Relaxed structures from a DFT study of the reaction O-H* + MgCp2 → O-Mg(C5H5)* + CpH (first ligand exchange) on hydroxylated α-Al2O3(0001), with 5.1 terminal OH and 5.1 bridging OH per nm²

They can include metastable forms, forms that only their symmetry keeps from distorting, and reference structures, such as a clean host or a free molecule. Many lattices were held, and may come from another functional. Learned potentials proposed many of the starting structures, and made any amorphous part.

A slab (56 Al, 10 C, 38 H, 1 Mg and 98 O atoms), relaxed in r2SCAN+rVV10 with the first 56 atoms held:
203
Lattice="12.5758 0 0 -6.2879 10.891 0 0 0 30" pbc="T T F"
H 12.078 0.426 6.001
H 7.579 1.984 6.002
H 3.086 3.545 6.004
H -1.402 5.098 6.001
H 6.686 6.653 6.001
H 2.189 8.203 6
H -2.3 9.76 6
O 7.993 1.37 6.608
O 3.509 2.935 6.608
O -0.982 4.489 6.608
O 7.103 6.042 6.608
O 2.608 7.594 6.608
O -1.886 9.149 6.608
O 6.199 10.703 6.608
H 1.772 1.181 8.071
H 9.855 2.739 8.071
H 5.36 4.297 8.069
H 0.868 5.855 8.068
H -3.622 7.409 8.068
H 4.464 8.963 8.068
H -0.028 10.52 8.068
Al 7.934 1.521 8.303
Al 3.443 3.078 8.302
Al -1.048 4.634 8.303
Al 7.036 6.189 8.303
Al 2.545 7.744 8.302
Al -1.947 9.3 8.302
Al 6.138 10.856 8.303
O 1.209 1.086 8.858
O 9.294 2.642 8.858
O 4.803 4.198 8.859
O 0.311 5.755 8.858
O -4.18 7.31 8.858
O 3.904 8.866 8.857
O -0.588 10.422 8.856
O 10.981 0.625 9.012
O 3.784 1.529 9.038
O 6.489 2.181 9.012
O -0.707 3.085 9.038
O 1.997 3.737 9.012
O 7.378 4.64 9.038
O -2.493 5.293 9.012
O 2.887 6.196 9.038
O 5.591 6.848 9.012
O -1.605 7.752 9.038
O 1.1 8.405 9.012
O 6.479 9.307 9.038
O -3.392 9.96 9.012
O 1.988 10.864 9.038
Al 5.336 1.127 9.858
Al 0.844 2.683 9.858
Al 8.929 4.239 9.858
Al 4.438 5.794 9.858
Al -0.054 7.351 9.858
Al -4.545 8.906 9.858
Al 3.54 10.462 9.858
Al 2.73 0.519 10.198
Al 10.818 2.078 10.203
Al 6.321 3.634 10.197
Al 1.83 5.188 10.198
Al -2.659 6.745 10.201
Al 5.426 8.301 10.204
Al 0.937 9.853 10.203
O 4.307 0.072 11.09
O 6.749 0.545 11.126
O 9.613 0.964 11.145
O -0.193 1.632 11.105
O 2.245 2.092 11.105
O 5.116 2.513 11.122
O 7.895 3.196 11.097
O 10.333 3.666 11.124
O 0.615 4.077 11.123
O 3.407 4.752 11.084
O 5.85 5.226 11.119
O 8.703 5.633 11.143
O -1.089 6.308 11.096
O 1.352 6.775 11.122
O 4.221 7.196 11.139
O 6.994 7.865 11.107
O -3.141 8.324 11.129
O -0.272 8.743 11.142
O 2.516 9.415 11.106
O 4.952 9.889 11.147
O -4.767 10.293 11.148
Al 8.07 1.564 11.944
Al 3.568 3.11 11.933
Al -0.909 4.679 11.947
Al 12.567 0.006 11.982
Al 7.164 6.233 11.957
Al 2.679 7.775 11.957
Al -1.814 9.335 11.951
Al 5.403 1.033 12.445
Al 0.905 2.586 12.45
Al 4.498 5.692 12.449
Al 8.992 4.152 12.452
Al 0.02 7.249 12.463
Al -4.487 8.815 12.464
Al 3.619 10.37 12.468
O 3.87 1.621 13.243
O 2.222 3.577 13.22
O 4.714 4.044 13.242
O 8.369 0.075 13.279
O 11.223 0.502 13.335
O 1.08 0.951 13.319
O 6.736 2.037 13.275
O 9.166 2.521 13.31
O -0.641 3.189 13.258
O 7.451 4.744 13.288
O -2.266 5.166 13.284
O 0.194 5.627 13.31
O 2.972 6.328 13.257
O 5.813 6.708 13.305
O 8.258 7.182 13.325
O -1.525 7.855 13.279
O 1.343 8.28 13.288
O 6.558 9.42 13.309
O -3.153 9.819 13.288
O -0.713 10.293 13.313
O 3.793 8.751 13.366
Al 2.665 0.52 14.19
Al 10.741 2.107 14.212
Al 6.238 3.621 14.195
Al -2.743 6.743 14.217
Al 5.361 8.301 14.246
Al 0.854 9.858 14.194
Al 1.804 5.148 14.269
Al 8.133 1.481 14.532
Al 3.638 3.04 14.51
Al -0.855 4.594 14.525
Al 7.207 6.128 14.558
Al 2.745 7.687 14.555
Al -1.744 9.248 14.552
Al -6.214 10.85 14.61
O 5.199 2.617 15.348
O 3.203 4.564 15.317
O 6.998 0.414 15.399
O 9.694 1.106 15.384
O 2.522 1.934 15.36
O -2.013 3.545 15.394
O 0.648 4.2 15.352
O 6.048 5.089 15.448
O 8.763 5.742 15.399
O 1.594 6.662 15.418
O -2.894 8.195 15.418
O -0.186 8.852 15.386
O -4.659 10.384 15.4
O 7.755 3.069 15.541
O -1.234 6.188 15.536
O 4.287 7.257 15.462
O 6.845 7.738 15.533
O 5.197 9.774 15.473
O -2.093 10.84 15.55
O 2.392 9.291 15.583
O -0.174 1.57 15.682
Al 4.44 5.564 15.948
Al 5.539 1.079 16.093
Al 9.113 4.179 16.102
Al 0.134 7.286 16.101
Al -4.354 8.825 16.113
Al 3.715 10.44 16.071
Al 1.246 2.796 16.152
H 7.188 2.957 16.323
H -1.782 6.078 16.331
H 6.265 7.612 16.301
H 1.756 9.234 16.317
H -2.716 10.795 16.294
H -0.747 1.46 16.462
O 1.79 3.337 17.723
H 3.212 4.442 17.721
O 4.005 5.069 17.691
H 3.104 7.684 17.746
O 5.528 1.235 17.794
O 9.154 4.12 17.811
O 0.031 7.389 17.81
O -4.519 8.786 17.821
O 3.542 10.631 17.812
H 9.854 0.688 18.043
H -1.091 2.674 18.052
H 0.843 0.695 18.155
H 5.924 0.589 18.377
H 8.6 4.651 18.382
H 3.953 5.72 18.421
H 0.411 6.705 18.363
H 5.721 7.331 18.445
H -3.842 8.415 18.386
H 1.613 2.845 18.53
C 3.52 7.754 18.743
C -0.943 1.909 18.809
C 0.067 0.92 18.88
C 4.89 7.569 19.101
Mg 4.405 9.839 19.404
C 10.81 1.78 19.944
C 2.812 8.119 19.911
H 1.752 8.335 19.957
C -0.107 0.199 20.081
H 9.956 2.405 20.17
C 5.008 7.805 20.494
H -5.719 10.335 20.464
C 11.316 0.73 20.745
C 3.731 8.152 20.988
H 5.921 7.744 21.071
H 10.984 0.471 21.744
H 3.493 8.385 22.017

A slab (56 Al, 10 C, 38 H, 1 Mg and 98 O atoms), relaxed in r2SCAN+rVV10 with the first 56 atoms held:
203
Lattice="12.5758 0 0 -6.2879 10.891 0 0 0 30" pbc="T T F"
H 12.078 0.426 6
H 7.579 1.984 6.002
H 3.086 3.545 6.004
H -1.402 5.098 6.001
H 6.686 6.653 6.001
H 2.189 8.203 6
H -2.3 9.76 6
O 7.993 1.371 6.608
O 3.509 2.935 6.607
O -0.982 4.489 6.608
O 7.103 6.043 6.608
O 2.608 7.594 6.608
O -1.886 9.149 6.608
O 6.199 10.703 6.608
H 1.772 1.181 8.071
H 9.855 2.739 8.071
H 5.36 4.297 8.069
H 0.868 5.855 8.068
H -3.622 7.409 8.069
H 4.464 8.963 8.069
H -0.028 10.52 8.068
Al 7.934 1.521 8.303
Al 3.443 3.078 8.303
Al -1.048 4.633 8.303
Al 7.036 6.189 8.303
Al 2.545 7.744 8.303
Al -1.947 9.3 8.302
Al 6.138 10.855 8.303
O 1.209 1.086 8.858
O 9.293 2.642 8.858
O 4.803 4.198 8.859
O 0.311 5.755 8.858
O -4.18 7.31 8.858
O 3.904 8.866 8.857
O -0.588 10.422 8.857
O 10.981 0.625 9.012
O 3.784 1.529 9.037
O 6.489 2.181 9.012
O -0.707 3.085 9.038
O 1.997 3.737 9.011
O 7.378 4.64 9.038
O -2.493 5.293 9.012
O 2.887 6.196 9.038
O 5.591 6.848 9.012
O -1.605 7.752 9.038
O 1.1 8.405 9.012
O 6.479 9.307 9.038
O -3.392 9.96 9.012
O 1.988 10.864 9.038
Al 5.336 1.127 9.858
Al 0.844 2.683 9.858
Al 8.929 4.239 9.858
Al 4.438 5.794 9.858
Al -0.054 7.351 9.858
Al -4.545 8.906 9.858
Al 3.539 10.462 9.858
Al 2.731 0.52 10.194
Al 10.816 2.079 10.202
Al 6.323 3.633 10.198
Al 1.829 5.19 10.196
Al -2.66 6.745 10.201
Al 5.426 8.3 10.203
Al 0.937 9.853 10.205
O 4.308 0.073 11.09
O 6.752 0.544 11.131
O -0.195 1.633 11.1
O 2.244 2.094 11.099
O 5.119 2.512 11.121
O 7.898 3.192 11.102
O 10.333 3.665 11.128
O 0.612 4.078 11.122
O 3.406 4.753 11.081
O 5.85 5.225 11.116
O 8.704 5.632 11.142
O -1.092 6.311 11.099
O 1.349 6.778 11.122
O 4.22 7.197 11.137
O 6.997 7.862 11.102
O -3.138 8.326 11.13
O -0.275 8.742 11.148
O 2.515 9.415 11.108
O 4.952 9.889 11.144
O -4.764 10.294 11.142
O 9.613 0.963 11.151
Al 3.568 3.111 11.926
Al -0.91 4.682 11.949
Al 12.569 0.005 11.965
Al 8.072 1.56 11.957
Al 7.165 6.23 11.951
Al 2.677 7.775 11.958
Al -1.815 9.34 11.958
Al 5.408 1.033 12.446
Al 0.9 2.594 12.443
Al 4.495 5.693 12.446
Al 8.997 4.145 12.457
Al 0.014 7.256 12.469
Al -4.484 8.811 12.458
Al 3.618 10.367 12.472
O 3.871 1.626 13.234
O 2.217 3.581 13.212
O 4.713 4.042 13.231
O 2.967 6.332 13.247
O 8.372 0.074 13.297
O 11.224 0.502 13.338
O 1.081 0.957 13.297
O 6.741 2.035 13.283
O 9.172 2.514 13.333
O -0.644 3.189 13.26
O 7.453 4.737 13.28
O -2.268 5.167 13.29
O 0.187 5.631 13.309
O 5.818 6.705 13.295
O 8.262 7.182 13.325
O -1.536 7.856 13.3
O 1.341 8.287 13.293
O 6.564 9.415 13.296
O -3.154 9.819 13.289
O -0.716 10.296 13.319
O 3.797 8.752 13.368
Al 2.669 0.535 14.168
Al 10.748 2.102 14.231
Al 6.236 3.619 14.185
Al -2.753 6.745 14.233
Al 5.367 8.284 14.248
Al 0.849 9.86 14.211
Al 1.797 5.156 14.261
Al 3.641 3.052 14.5
Al -0.864 4.6 14.525
Al 7.208 6.115 14.547
Al 8.144 1.473 14.561
Al 2.748 7.687 14.556
Al -1.758 9.253 14.568
Al -6.213 10.859 14.57
O 2.527 1.944 15.346
O 5.2 2.618 15.341
O 3.195 4.574 15.297
O 6.994 0.416 15.415
O 9.705 1.075 15.427
O -2.01 3.54 15.401
O 0.637 4.207 15.35
O 6.038 5.077 15.423
O 8.759 5.735 15.386
O 1.583 6.665 15.403
O 4.283 7.248 15.447
O -0.197 8.854 15.388
O -4.659 10.419 15.365
O 6.852 7.701 15.537
O -2.927 8.219 15.465
O 5.25 9.755 15.452
O -2.097 10.852 15.547
O 7.773 3.067 15.577
O -1.246 6.197 15.557
O 2.409 9.291 15.607
O -0.173 1.573 15.667
Al 4.434 5.562 15.952
Al 5.533 1.086 16.099
Al 1.252 2.803 16.13
Al 9.126 4.193 16.118
Al 0.136 7.294 16.106
Al -4.419 8.866 16.075
Al 3.773 10.402 16.089
H 7.174 2.982 16.339
H -2.729 10.827 16.283
H -1.79 6.082 16.356
H 6.346 7.502 16.354
H 1.813 9.17 16.366
H -0.741 1.473 16.454
O 3.946 5.004 17.641
O 1.876 3.321 17.689
H 3.17 4.341 17.711
H 6.451 5.842 17.671
O 5.491 1.248 17.798
O 9.124 4.387 17.814
O 0.078 7.449 17.808
O -4.878 9.113 17.761
O 4.057 10.282 17.812
H -0.948 2.772 17.931
H 4.243 7.428 18.217
H 10.111 0.134 18.405
H 5.83 0.59 18.405
H 9.577 3.81 18.429
H 0.464 6.803 18.4
H -4.726 8.357 18.371
H 1.419 3.187 18.523
H 4.381 5.22 18.481
C 6.293 6.529 18.498
Mg 5.888 9.729 18.513
H 1.197 1.173 18.572
C -0.89 2.014 18.709
C 5.17 7.353 18.773
C 0.213 1.181 19.027
C 7.247 6.728 19.52
C 10.659 1.75 19.644
H 8.2 6.219 19.578
H 9.683 2.223 19.689
C 5.438 8.041 19.991
C -0.141 0.424 20.182
C 6.723 7.656 20.434
C 11.118 0.775 20.545
H 4.721 8.641 20.542
H -5.752 10.688 20.752
H 7.204 7.992 21.344
H 10.566 0.38 21.387

A slab (56 Al, 10 C, 38 H, 1 Mg and 98 O atoms), relaxed in r2SCAN+rVV10 with the first 56 atoms held:
203
Lattice="12.5758 0 0 -6.2879 10.891 0 0 0 30" pbc="T T F"
H 12.078 0.426 6
H 7.579 1.984 6.002
H 3.086 3.545 6.004
H -1.402 5.098 6.001
H 6.686 6.653 6.001
H 2.189 8.203 6
H -2.3 9.76 6
O 7.993 1.371 6.608
O 3.509 2.935 6.607
O -0.982 4.489 6.608
O 7.103 6.043 6.608
O 2.608 7.594 6.608
O -1.886 9.149 6.608
O 6.199 10.703 6.608
H 1.772 1.181 8.071
H 9.855 2.739 8.071
H 5.36 4.297 8.069
H 0.868 5.855 8.068
H -3.622 7.409 8.069
H 4.464 8.963 8.069
H -0.028 10.52 8.068
Al 7.934 1.521 8.303
Al 3.443 3.078 8.303
Al -1.048 4.633 8.303
Al 7.036 6.189 8.303
Al 2.545 7.744 8.303
Al -1.947 9.3 8.302
Al 6.138 10.855 8.303
O 1.209 1.086 8.858
O 9.293 2.642 8.858
O 4.803 4.198 8.859
O 0.311 5.755 8.858
O -4.18 7.31 8.858
O 3.904 8.866 8.857
O -0.588 10.422 8.857
O 10.981 0.625 9.012
O 3.784 1.529 9.037
O 6.489 2.181 9.012
O -0.707 3.085 9.038
O 1.997 3.737 9.011
O 7.378 4.64 9.038
O -2.493 5.293 9.012
O 2.887 6.196 9.038
O 5.591 6.848 9.012
O -1.605 7.752 9.038
O 1.1 8.405 9.012
O 6.479 9.307 9.038
O -3.392 9.96 9.012
O 1.988 10.864 9.038
Al 5.336 1.127 9.858
Al 0.844 2.683 9.858
Al 8.929 4.239 9.858
Al 4.438 5.794 9.858
Al -0.054 7.351 9.858
Al -4.545 8.906 9.858
Al 3.539 10.462 9.858
Al 2.731 0.52 10.194
Al 10.816 2.079 10.202
Al 6.322 3.633 10.198
Al 1.83 5.19 10.197
Al -2.66 6.745 10.201
Al 5.426 8.299 10.203
Al 0.938 9.853 10.205
O 4.307 0.074 11.09
O 6.752 0.544 11.13
O -0.195 1.634 11.101
O 2.244 2.094 11.099
O 5.118 2.511 11.121
O 7.898 3.192 11.102
O 10.334 3.665 11.128
O 0.611 4.078 11.121
O 3.405 4.753 11.082
O 5.85 5.224 11.116
O 8.704 5.632 11.143
O -1.092 6.311 11.098
O 1.349 6.779 11.123
O 4.221 7.198 11.138
O 6.998 7.862 11.103
O -3.139 8.325 11.129
O -0.275 8.743 11.147
O 2.516 9.416 11.109
O 4.952 9.889 11.144
O -4.764 10.294 11.141
O 9.613 0.963 11.151
Al 3.568 3.111 11.927
Al -0.91 4.683 11.946
Al 12.57 0.005 11.961
Al 8.071 1.56 11.956
Al 7.164 6.23 11.954
Al 2.679 7.775 11.962
Al -1.815 9.339 11.954
Al 5.409 1.035 12.446
Al 0.899 2.593 12.44
Al 8.994 4.145 12.457
Al 4.496 5.692 12.452
Al 0.018 7.257 12.468
Al -4.485 8.808 12.457
Al 3.62 10.367 12.473
O 3.869 1.626 13.238
O 2.212 3.577 13.217
O 4.714 4.038 13.229
O 2.967 6.336 13.244
O 8.373 0.073 13.297
O 11.226 0.502 13.337
O 1.086 0.957 13.295
O 6.74 2.034 13.282
O 9.174 2.513 13.331
O -0.642 3.191 13.264
O 7.454 4.737 13.284
O -2.27 5.168 13.288
O 0.188 5.631 13.307
O 5.82 6.704 13.294
O 8.261 7.181 13.329
O -1.533 7.855 13.296
O 1.343 8.29 13.295
O 6.562 9.413 13.295
O -3.153 9.816 13.284
O -0.714 10.295 13.317
O 3.799 8.755 13.372
Al 2.673 0.529 14.168
Al 10.749 2.105 14.234
Al 6.235 3.622 14.194
Al -2.754 6.745 14.231
Al 0.852 9.86 14.209
Al 1.803 5.166 14.256
Al 5.365 8.278 14.253
Al 3.647 3.057 14.501
Al -0.872 4.607 14.52
Al 8.145 1.472 14.556
Al 7.2 6.11 14.554
Al 2.76 7.688 14.567
Al -1.751 9.249 14.558
Al -6.213 10.855 14.559
O 5.199 2.612 15.342
O 3.192 4.577 15.286
O 6.997 0.416 15.419
O 9.707 1.079 15.425
O 2.534 1.941 15.362
O -2.014 3.548 15.404
O 0.628 4.229 15.363
O 6.03 5.078 15.43
O 8.759 5.736 15.398
O 1.584 6.67 15.401
O 4.291 7.244 15.448
O -0.193 8.857 15.39
O -4.661 10.421 15.358
O -1.247 6.203 15.543
O 6.854 7.703 15.538
O -2.919 8.216 15.456
O 5.255 9.759 15.461
O -2.102 10.846 15.53
O -0.168 1.587 15.639
O 7.763 3.064 15.556
O 2.424 9.296 15.628
Al 4.418 5.551 16.018
Al 5.528 1.078 16.092
Al 1.248 2.814 16.085
Al 9.113 4.182 16.119
Al 0.137 7.294 16.103
Al -4.409 8.866 16.057
Al 3.784 10.415 16.105
H 7.177 2.969 16.326
H -1.783 6.087 16.346
H 6.335 7.51 16.346
H -2.704 10.797 16.289
H -0.712 1.475 16.444
H 1.811 9.182 16.373
O 1.957 3.482 17.641
O 3.916 5.045 17.646
H 2.826 4.15 17.664
O -4.815 9.13 17.746
O 5.419 1.198 17.793
H -0.885 2.822 17.783
O 9.161 4.155 17.826
H 6.543 5.866 17.762
O 0.047 7.414 17.807
O 4.11 10.351 17.832
H 1.314 1.09 18.061
H 4.346 7.398 18.316
H 10.212 0.243 18.385
H 5.794 0.559 18.399
H 8.589 4.669 18.396
H 0.464 6.775 18.386
H -4.652 8.389 18.369
C -0.678 2.077 18.549
H 1.765 3.089 18.503
H 4.384 5.245 18.463
Mg 5.95 9.75 18.478
C 6.419 6.571 18.58
C 0.443 1.218 18.702
C 5.291 7.386 18.847
C 11.04 1.872 19.648
C 7.385 6.821 19.582
H 8.362 6.358 19.67
H 10.109 2.403 19.805
C 0.273 0.507 19.927
C 5.564 8.117 20.04
H -5.268 10.761 20.391
C 11.619 0.91 20.49
C 6.858 7.766 20.479
H 4.846 8.724 20.582
H 11.212 0.556 21.429
H 7.35 8.141 21.367

A slab (56 Al, 10 C, 38 H, 1 Mg and 98 O atoms), relaxed in r2SCAN+rVV10 with the first 56 atoms held:
203
Lattice="12.5758 0 0 -6.2879 10.891 0 0 0 30" pbc="T T F"
H 12.078 0.426 6.001
H 7.579 1.984 6.002
H 3.086 3.545 6.004
H -1.402 5.098 6.001
H 6.686 6.653 6.001
H 2.189 8.203 6
H -2.3 9.76 6
O 7.993 1.37 6.608
O 3.509 2.935 6.608
O -0.982 4.489 6.608
O 7.103 6.042 6.608
O 2.608 7.594 6.608
O -1.886 9.149 6.608
O 6.199 10.703 6.608
H 1.772 1.181 8.071
H 9.855 2.739 8.071
H 5.36 4.297 8.069
H 0.868 5.855 8.068
H -3.622 7.409 8.068
H 4.464 8.963 8.068
H -0.028 10.52 8.068
Al 7.934 1.521 8.303
Al 3.443 3.078 8.302
Al -1.048 4.634 8.303
Al 7.036 6.189 8.303
Al 2.545 7.744 8.302
Al -1.947 9.3 8.302
Al 6.138 10.856 8.303
O 1.209 1.086 8.858
O 9.294 2.642 8.858
O 4.803 4.198 8.859
O 0.311 5.755 8.858
O -4.18 7.31 8.858
O 3.904 8.866 8.857
O -0.588 10.422 8.856
O 10.981 0.625 9.012
O 3.784 1.529 9.038
O 6.489 2.181 9.012
O -0.707 3.085 9.038
O 1.997 3.737 9.012
O 7.378 4.64 9.038
O -2.493 5.293 9.012
O 2.887 6.196 9.038
O 5.591 6.848 9.012
O -1.605 7.752 9.038
O 1.1 8.405 9.012
O 6.479 9.307 9.038
O -3.392 9.96 9.012
O 1.988 10.864 9.038
Al 5.336 1.127 9.858
Al 0.844 2.683 9.858
Al 8.929 4.239 9.858
Al 4.438 5.794 9.858
Al -0.054 7.351 9.858
Al -4.545 8.906 9.858
Al 3.54 10.462 9.858
Al 2.733 0.519 10.2
Al 10.814 2.077 10.197
Al 6.324 3.634 10.201
Al 1.834 5.188 10.199
Al -2.659 6.745 10.202
Al 5.428 8.298 10.202
Al 0.934 9.855 10.2
O 4.306 0.078 11.095
O 6.743 0.547 11.123
O 9.604 0.965 11.136
O -0.19 1.637 11.088
O 2.253 2.106 11.119
O 5.115 2.52 11.137
O 7.896 3.196 11.097
O 10.335 3.661 11.124
O 0.624 4.076 11.136
O 3.409 4.75 11.094
O 5.85 5.219 11.134
O 8.709 5.631 11.145
O -1.085 6.303 11.096
O 1.356 6.771 11.126
O 4.222 7.187 11.144
O 7.002 7.856 11.1
O -3.137 8.325 11.131
O -0.273 8.742 11.14
O 2.508 9.413 11.096
O 4.944 9.884 11.12
O -4.763 10.297 11.135
Al 12.561 0.006 11.939
Al 8.065 1.562 11.946
Al 3.577 3.117 11.947
Al -0.916 4.672 11.948
Al 7.174 6.229 11.968
Al 2.679 7.781 11.954
Al -1.811 9.337 11.96
Al 0.912 2.589 12.448
Al 5.402 1.028 12.457
Al 8.994 4.145 12.457
Al 4.511 5.701 12.46
Al 0.016 7.253 12.458
Al -4.476 8.812 12.465
Al 3.604 10.364 12.451
O 8.354 0.067 13.264
O 11.212 0.488 13.275
O 1.076 0.961 13.288
O 3.861 1.622 13.266
O 6.728 2.043 13.276
O 9.166 2.512 13.312
O -0.629 3.183 13.263
O 2.238 3.6 13.273
O 4.681 4.071 13.313
O 7.462 4.744 13.292
O -2.255 5.155 13.288
O 0.192 5.619 13.312
O 2.973 6.297 13.274
O 5.837 6.716 13.308
O 8.272 7.176 13.334
O -1.519 7.85 13.274
O 1.342 8.264 13.286
O 3.777 8.735 13.317
O 6.543 9.402 13.251
O -3.145 9.824 13.284
O -0.713 10.288 13.317
Al 2.645 0.516 14.211
Al 10.739 2.067 14.205
Al 6.246 3.627 14.223
Al 1.766 5.178 14.214
Al -2.724 6.737 14.222
Al 5.349 8.304 14.213
Al 0.858 9.845 14.209
Al 8.124 1.454 14.533
Al 3.641 3.015 14.535
Al -0.837 4.571 14.537
Al 6.324 10.805 14.517
Al 7.247 6.15 14.58
Al 2.754 7.69 14.552
Al -1.74 9.252 14.565
O -4.713 10.395 15.293
O 6.971 0.402 15.385
O 9.675 1.065 15.369
O 2.487 1.967 15.386
O 5.183 2.608 15.356
O -1.992 3.52 15.393
O 0.706 4.163 15.376
O 6.089 5.091 15.427
O 8.798 5.702 15.413
O 1.606 6.631 15.404
O 4.311 7.289 15.387
O -2.897 8.178 15.391
O -0.183 8.826 15.377
O 5.183 9.752 15.394
O -0.326 1.503 15.532
O 7.742 3.039 15.546
O 3.271 4.613 15.527
O -1.199 6.163 15.537
O 6.932 7.76 15.641
O 2.387 9.284 15.565
O -2.109 10.807 15.635
Al 5.529 1.068 16.116
Al 1.041 2.607 16.105
Al 9.116 4.126 16.078
Al 4.62 5.729 16.112
Al 0.157 7.28 16.11
Al -4.283 8.935 16.139
Al 3.74 10.413 16.108
H 11.715 1.386 16.337
H 2.729 4.511 16.33
H -1.733 6.035 16.34
H 1.807 9.194 16.34
H 7.212 2.882 16.352
H 6.331 7.648 16.397
H -2.638 10.598 16.455
H -2.801 6.953 17.573
O -3.872 9.68 17.637
H 7.22 6.023 17.664
O 5.688 1.403 17.782
O 0.948 2.695 17.804
O 9.107 3.9 17.811
O 4.45 5.798 17.805
O 0.056 7.379 17.808
O 3.708 10.613 17.8
H 9.471 3.045 18.099
H 6.086 0.807 18.418
H 1.36 2.039 18.369
H 4.799 5.139 18.407
H 0.495 6.773 18.405
C -3.428 6.859 18.447
H -3.564 9.14 18.375
H 4.132 10.031 18.432
C 7.792 6.436 18.484
H 9.732 1.569 19.546
Mg 9.12 4.82 19.643
H -0.713 3.195 19.743
C 7.348 6.536 19.825
C -3.051 7.241 19.759
H -2.074 7.607 20.047
C 9.816 2.434 20.197
H 6.355 6.295 20.182
C -1.631 3.28 20.313
C 8.413 7.04 20.604
C 8.822 2.898 21.093
H 7.851 2.449 21.259
C -1.915 4.253 21.304
H -1.243 5.027 21.649
H 8.387 7.221 21.669
C 9.351 4.01 21.796
H 8.85 4.564 22.578

A slab (56 Al, 28 H and 98 O atoms), relaxed in r2SCAN+rVV10 with the first 56 atoms held:
182
Lattice="12.5758 0 0 -6.2879 10.891 0 0 0 30" pbc="T T F"
H 12.078 0.426 6.001
H 7.579 1.984 6.002
H 3.086 3.545 6.004
H -1.402 5.098 6.001
H 6.686 6.653 6.001
H 2.189 8.203 6
H -2.3 9.76 6
O 7.993 1.37 6.608
O 3.509 2.935 6.608
O -0.982 4.489 6.608
O 7.103 6.042 6.608
O 2.608 7.594 6.608
O -1.886 9.149 6.608
O 6.199 10.703 6.608
H 1.772 1.181 8.071
H 9.855 2.739 8.071
H 5.36 4.297 8.069
H 0.868 5.855 8.068
H -3.622 7.409 8.068
H 4.464 8.963 8.068
H -0.028 10.52 8.068
Al 7.934 1.521 8.303
Al 3.443 3.078 8.302
Al -1.048 4.634 8.303
Al 7.036 6.189 8.303
Al 2.545 7.744 8.302
Al -1.947 9.3 8.302
Al 6.138 10.856 8.303
O 1.209 1.086 8.858
O 9.294 2.642 8.858
O 4.803 4.198 8.859
O 0.311 5.755 8.858
O -4.18 7.31 8.858
O 3.904 8.866 8.857
O -0.588 10.422 8.856
O 10.981 0.625 9.012
O 3.784 1.529 9.038
O 6.489 2.181 9.012
O -0.707 3.085 9.038
O 1.997 3.737 9.012
O 7.378 4.64 9.038
O -2.493 5.293 9.012
O 2.887 6.196 9.038
O 5.591 6.848 9.012
O -1.605 7.752 9.038
O 1.1 8.405 9.012
O 6.479 9.307 9.038
O -3.392 9.96 9.012
O 1.988 10.864 9.038
Al 5.336 1.127 9.858
Al 0.844 2.683 9.858
Al 8.929 4.239 9.858
Al 4.438 5.794 9.858
Al -0.054 7.351 9.858
Al -4.545 8.906 9.858
Al 3.54 10.462 9.858
Al 2.731 0.518 10.198
Al 10.818 2.077 10.202
Al 6.319 3.635 10.196
Al 1.832 5.189 10.199
Al -2.659 6.745 10.2
Al 5.425 8.301 10.204
Al 0.937 9.853 10.202
O 4.308 0.072 11.09
O 6.749 0.545 11.126
O 9.609 0.967 11.149
O -0.191 1.633 11.107
O 2.247 2.094 11.11
O 5.117 2.512 11.122
O 7.893 3.198 11.096
O 10.335 3.664 11.128
O 0.616 4.075 11.128
O 3.404 4.751 11.087
O 5.848 5.227 11.119
O 8.703 5.633 11.144
O -1.087 6.305 11.097
O 1.352 6.774 11.124
O 4.219 7.195 11.136
O 6.995 7.866 11.105
O -3.141 8.322 11.124
O -0.272 8.742 11.137
O 2.513 9.419 11.105
O 4.951 9.893 11.143
O -4.766 10.297 11.146
Al 8.061 1.565 11.948
Al 3.573 3.111 11.935
Al -0.908 4.68 11.948
Al -1.811 9.331 11.943
Al 12.568 0.002 11.982
Al 7.16 6.236 11.962
Al 2.68 7.779 11.961
Al 5.406 1.028 12.449
Al 0.91 2.584 12.446
Al 8.982 4.163 12.444
Al 4.498 5.698 12.455
Al 0.028 7.246 12.466
Al -4.487 8.812 12.461
Al 3.612 10.369 12.468
O 3.871 1.623 13.246
O 2.214 3.574 13.243
O 4.711 4.043 13.237
O 8.365 0.082 13.292
O 11.226 0.515 13.327
O 1.082 0.96 13.334
O 6.73 2.037 13.282
O 9.145 2.529 13.301
O -0.63 3.185 13.272
O 7.449 4.75 13.285
O -2.264 5.157 13.285
O 0.201 5.617 13.324
O 2.969 6.329 13.256
O 5.818 6.715 13.298
O 8.257 7.18 13.324
O -1.522 7.845 13.268
O 1.341 8.279 13.286
O 3.792 8.751 13.342
O 6.558 9.425 13.298
O -3.147 9.813 13.271
O -0.702 10.29 13.316
Al 10.699 2.111 14.146
Al 2.678 0.504 14.183
Al 6.236 3.636 14.196
Al -2.747 6.738 14.211
Al 5.354 8.307 14.243
Al 0.867 9.85 14.225
Al 1.82 5.165 14.284
Al 3.653 3.057 14.508
Al -0.85 4.594 14.532
Al -1.739 9.234 14.532
Al 8.127 1.474 14.551
Al 7.198 6.131 14.57
Al 2.757 7.695 14.558
Al -6.215 10.845 14.615
O 3.212 4.571 15.327
O 6.989 0.427 15.438
O 9.717 1.105 15.377
O 2.557 1.921 15.373
O 5.205 2.619 15.352
O -1.998 3.518 15.387
O 0.645 4.219 15.422
O 6.032 5.093 15.44
O 8.766 5.73 15.394
O 1.592 6.671 15.417
O 4.297 7.271 15.436
O -2.894 8.185 15.395
O -0.196 8.85 15.384
O 5.197 9.778 15.446
O -4.656 10.383 15.381
O 7.762 3.076 15.538
O -1.235 6.184 15.531
O 2.389 9.308 15.537
O -2.105 10.82 15.511
O 6.859 7.74 15.556
O -0.11 1.548 15.817
Al 4.427 5.593 16.031
Al 5.501 1.07 16.081
Al 1.248 2.764 16.072
Al 9.128 4.172 16.098
Al 0.132 7.293 16.101
Al -4.338 8.834 16.111
Al 3.737 10.438 16.118
H 7.163 2.999 16.299
H -1.777 6.088 16.331
H 6.245 7.63 16.301
H 1.862 9.195 16.347
H -2.684 10.735 16.288
H -0.906 1.674 16.357
H 2.671 4.106 17.637
O 2.073 3.274 17.695
O 3.952 5.245 17.692
O 5.23 1.194 17.774
O 9.188 4.111 17.806
O -0.046 7.371 17.803
O -4.343 8.903 17.82
O 3.574 10.398 17.818
H 2.689 2.596 18.022
H 9.485 0.235 18.312
H -3.713 8.401 18.337
H 5.526 0.53 18.397
H 8.667 4.674 18.377
H 0.44 6.797 18.395
H 4.239 5.689 18.49
